Computed values

Calculations on a (001)-oriented surface of Fe6GaGe (iron gallium germanide) (P4/mmm) (FeGe termination above 2 Fe) with DFT (r2SCAN) yield an E_vac − E_F of 4.51 eV.

Calculations on a (102)-oriented surface of MoSi2 (molybdenum silicide) (Pnma) (Si termination above 2 Si) with DFT (r2SCAN) yield an E_vac − E_F of 4.53 eV. Experimentally, MoSi2 (I4/mmm) has a work function of 4.5 eV (approximate mid-value of reported values).

With DFT (r2SCAN), we obtain for a (10-10)-oriented surface of Sc-Mg-Zn compound Sc2MgZn3 (P-3m1) (ScZn termination above ScZn) an E_vac − E_F of 3.51 eV.

With DFT (r2SCAN), we obtain for a (001)-oriented surface of CrCoSi (chromium cobalt silicide) (Pnma) (Cr termination above Si) an E_vac − E_F of 4.20 eV.